{"formula": "Na8Mg9Al6SiP16", "sg": "P1", "xc": "HSEsol", "volume per atom [A^3/atom]": 20.5}
{"formula": "Hf2Sb", "sg": "I4/mmm, no. 139", "xc": "DFT (PBEsol)", "volume per atom [A^3/atom]": 21.3}
{"formula": "MnMoN2", "sg": "P63/mmc", "xc": "r2SCAN meta-GGA", "volume per atom [A^3/atom]": 10.0}
{"formula": "CsPb26Se26F", "sg": "Fm-3m, no. 225", "xc": "HSEsol", "volume per atom [A^3/atom]": 28.4}